Be2NCl in I-42d, No. 122 was studied in DFT (r2SCAN), where its magnetic moment per atom equals 0.00 μB per atom.

Within r²SCAN+rVV10, thorium protactinium antimonide (ThPa3Sb5) in P6_3/mcm, No. 193 is found to have a cell volume per atom of 27.5 Å³/atom.

sodium nickel platinum oxide (Na3Ni3PtO8) in C2/m, No. 12 (start: HSE06) was studied in spin-polarised G0W0 from HSE06, where its HSE06+G0W0 offset of the lowest empty d level above the conduction band minimum equals 0.00 eV.

Within DFT (r2SCAN), intermetallic TaNi2 in Fd-3m, No. 227 is found to have an enthalpy of formation of -0.24 eV atom⁻¹.

yttrium copper arsenide (Y3Cu3As4) in R-3m, No. 166 was studied in r²SCAN+rVV10, where its magnetic moment per atom equals 0.00 μB per atom.

Within hybrid DFT (HSE06), lithium scandium titanium oxide (LiScTi3O8) in R3m, No. 160 is found to have a calculated minimum direct band gap of 3.83 eV.

Gd3Co13Ni2 in P6/mmm was studied in DFT (r2SCAN), where its density equals 9.04 g/cm^3, its energy relative to the most stable decomposition products equals 28 meV atom⁻¹, its cohesive energy of the solid equals 4.69 eV atom⁻¹ and its DOS at the Fermi level equals 0.93 per eV per atom.

rubidium cobalt selenide (Rb2Co3Se4) in Ibam, No. 72 was studied in r²SCAN+rVV10, where its maximum local magnetic moment equals 2.23 μ_B, its magnetisation μ0M equals 0.00 T and its energetic preference for ferromagnetism over the lowest-lying alternative ordering equals -150 meV per magnetic atom.

Within DFT (r2SCAN), barium copper niobium oxide (Ba2CuNbO6) in I4/mmm, No. 139 is found to have a density of 6.44 g/cm^3, an energy relative to the most stable decomposition products of 63 meV atom⁻¹, a cohesive energy of the solid of 5.66 eV atom⁻¹ and a DOS at the Fermi level of 0.12 per eV per atom.

Within hybrid DFT (HSE06), MgBe2BP2O8(PO4) in C2 is found to have a calculated band-gap energy of 8.01 eV.

lanthanum niobium antimonide (La3NbSb5) in P6_3/mcm, No. 193 was studied in r²SCAN+rVV10, where its cell volume per atom equals 27.6 Å³/atom.

Within DFT (r2SCAN), intermetallic VCoPt in Imm2, No. 44 (nonmagnetic calculation) is found to have a bulk modulus K of 260 GPa.

Within DFT (r2SCAN), cobalt platinum oxide (CoPtO4) in Fdd2, No. 43 is found to have a density of 9.12 g/cm^3, an energy relative to the most stable decomposition products of 12 meV atom⁻¹, a cohesive energy of the solid of 4.48 eV atom⁻¹ and a DOS at the Fermi level of 0.43 per eV per atom.

TiFeOsGe in F-43m was studied in DFT (r2SCAN), where its bulk modulus K equals 250 GPa.

MgAl3GeS5 in P-3m1, No. 164 was studied in DFT (r2SCAN), where its cell volume per atom equals 21.6 Å³/atom.

Within r²SCAN+U, KNiPO4·H2O in Pmn2_1, No. 31 is found to have a calculated band-gap energy of 4.15 eV.

MgCoGa2 in P-421m was studied in DFT (PBE), where its magnetic moment per atom equals 0.00 μB per atom.

cubic Cs3Sb in Fm-3m was studied in hybrid DFT (HSE06), where its calculated band-gap energy equals 1.31 eV. When Cs3Sb (Fm-3m) is measured, the band gap is 1.6 eV (DO3).

Within DFT (PBE), intermetallic Ti3Fe2Al3 in P4/mmm, No. 123 is found to have a magnetic moment per atom of 0.00 μB per atom.

thorium platinum hydride (ThPtH6) in P-6, No. 174 was studied in DFT (r2SCAN), where its cell volume per atom equals 8.9 Å³/atom.

rubidium sodium zirconium fluoride (RbNaZrF6) in Pnma, No. 62 was studied in r²SCAN0, where its calculated band-gap energy equals 10.48 eV.

chromium vanadium oxide (Cr2V3O6) in C2, No. 5 was studied in r²SCAN+U, where its density equals 5.22 g/cm^3, its energy relative to the most stable decomposition products equals 73 meV atom⁻¹ and its DOS at the Fermi level equals 0.37 per eV per atom.

Within r²SCAN+rVV10, silver iron selenide (AgFeSe2) in Pc, No. 7 is found to have a cell volume per atom of 23.2 Å³/atom.

intermetallic Au4In7 in P-43m, No. 215 was studied in DFT (r2SCAN), where its magnetic moment per atom equals 0.00 μB per atom.